Computed values

formula & symmetry & functional & result \\
\hline
tetragonal Ru$_3$Al$_2$Sn & No. 123 & r2SCAN & Ru 4d projected DOS at the Fermi level (states/eV per Ru atom) 1.21; Al 3p projected DOS at the Fermi level (states/eV per Al atom) 0.13; Sn 5s projected DOS at the Fermi level (states/eV per Sn atom) 0.009; Sn 5p projected DOS at the Fermi level (states/eV per Sn atom) 0.11 \\
rhombohedral Y$_3$Pd$_2$Zn$_7$ & No. 166 & r2SCAN & Y 4d projected DOS at the Fermi level (states/eV per Y atom) 1.14; Pd 4d projected DOS at the Fermi level (states/eV per Pd atom) 0.22; Zn 3d projected DOS at the Fermi level (states/eV per Zn atom) 0.013 \\
orthorhombic La$_4$ZnSi$_3$ & No. 25 & r2SCAN & La 5d projected DOS at the Fermi level (states/eV per La atom) 0.68; La 4f projected DOS at the Fermi level (states/eV per La atom) 0.071; Zn 3d projected DOS at the Fermi level (states/eV per Zn atom) 0.011; Si 3p projected DOS at the Fermi level (states/eV per Si atom) 0.16 \\
SmPtGe & Pnma & r2SCAN & Sm 5d projected DOS at the Fermi level (states/eV per Sm atom) 0.52; Pt 5d projected DOS at the Fermi level (states/eV per Pt atom) 0.28; Ge 4s projected DOS at the Fermi level (states/eV per Ge atom) 0.030; Ge 4p projected DOS at the Fermi level (states/eV per Ge atom) 0.45 \\
orthorhombic CrFe$_2$Ir$_3$ & No. 65 & r2SCAN & Cr 3d projected DOS at the Fermi level (states/eV per Cr atom) 0.35; Fe 3d projected DOS at the Fermi level (states/eV per Fe atom) 0.48; Ir 5d projected DOS at the Fermi level (states/eV per Ir atom) 0.59 \\
tetragonal IrAl$_5$ & No. 140 & r2SCAN & Ir 5d projected DOS at the Fermi level (states/eV per Ir atom) 0.12; Al 3p projected DOS at the Fermi level (states/eV per Al atom) 0.19 \\
tetragonal Fe$_2$CoP & No. 82 & r2SCAN & Fe 3d projected DOS at the Fermi level (states/eV per Fe atom) 0.67; Co 3d projected DOS at the Fermi level (states/eV per Co atom) 0.82; P 3p projected DOS at the Fermi level (states/eV per P atom) 0.18 \\
Y5AlSe4 & I4/m & r2SCAN & Y 4d projected DOS at the Fermi level (states/eV per Y atom) 0.49; Al 3p projected DOS at the Fermi level (states/eV per Al atom) 0.24; Se 4p projected DOS at the Fermi level (states/eV per Se atom) 0.059 \\
BiCu6Se6 & Pnma & r2SCAN & Bi 6s projected DOS at the Fermi level (states/eV per Bi atom) 0.013; Bi 6p projected DOS at the Fermi level (states/eV per Bi atom) 0.060; Cu 3d projected DOS at the Fermi level (states/eV per Cu atom) 0.26; Se 4p projected DOS at the Fermi level (states/eV per Se atom) 0.32 \\
hexagonal Ca$_6$CuSb$_2$ & No. 189 & r²SCAN+rVV10 & Ca 3d projected DOS at the Fermi level (states/eV per Ca atom) 0.10; Cu 3d projected DOS at the Fermi level (states/eV per Cu atom) 0.010; Sb 5s projected DOS at the Fermi level (states/eV per Sb atom) 0.003; Sb 5p projected DOS at the Fermi level (states/eV per Sb atom) 0.036 \\
tetragonal BaPa$_4$O$_{10}$ & No. 139 & r2SCAN & Ba 5d projected DOS at the Fermi level (states/eV per Ba atom) 0.19; Pa 6d projected DOS at the Fermi level (states/eV per Pa atom) 0.053; Pa 5f projected DOS at the Fermi level (states/eV per Pa atom) 0.99; O 2p projected DOS at the Fermi level (states/eV per O atom) 0.013 \\
Ca2Cu17 & R-3m & r2SCAN & Ca 3d projected DOS at the Fermi level (states/eV per Ca atom) 0.27; Cu 3d projected DOS at the Fermi level (states/eV per Cu atom) 0.089 \\